C in Fd-3m, B on C's site at the 30° Shockley partial, Burgers vector 1/6⟨112⟩, line along ⟨110⟩, glide plane (111), core structure: glide set, with its core atoms paired along the line, one defect per 10.1 Å of line
functional: HSE06 on r2SCAN geometries
remark: not checked against measurements
equilibrium charge state q at the dislocation core for EF = E_VBM + Eg/2: -1 e
equilibrium charge state q in the bulk for EF = E_VBM + Eg/2: -1 e
ε(0/-1) − E_VBM,bulk at the core: 0.67 eV

Ag atom dissolved interstitially in amorphous As2Se3, EF = Eg/2 above the VBM
functional: DD-PBE0 on r2SCAN geometries
remark: the same calculation in r2SCAN missed its lab check; a learned potential made the glass; no lower charge was tried; the guest binds to a flaw of the glass in some cells
stable charge state q: -1 e

an extra K atom in amorphous SrTiO3, Fermi level at mid-gap
functional: HSE06 on r2SCAN geometries
remark: not checked against measurements; a learned potential made the glass
stable charge state q: 1 e

Al atom dissolved interstitially in amorphous In2O3, EF = Eg/2 above the VBM
functional: DD-PBE0 on r2SCAN geometries
remark: not checked against measurements; a learned potential made the glass
stable charge state q: 3 e

an extra Mo atom in amorphous TiO2, Fermi level at mid-gap
functional: PBEsol on r2SCAN geometries
remark: not checked against measurements; a learned potential made the glass
stable charge state q: 6 e

isolated Ca atom dissolved in bond-switching-generated amorphous SiO2 of standard density, EF = Eg/2 above the VBM
functional: r2SCAN+rVV10 on r2SCAN geometries
remark: not checked against measurements; the glass is a bond-switching model
stable charge state q: 2 e

an extra Ba atom in amorphous SiO2, Fermi level at mid-gap
functional: HSE06 on r2SCAN geometries
remark: not checked against measurements; a learned potential made the glass
stable charge state q: 2 e

Na atom dissolved interstitially in amorphous ZrO2, EF = Eg/2 above the VBM
functional: r2SCAN
remark: not checked against measurements; a learned potential made the glass
stable charge state q: 1 e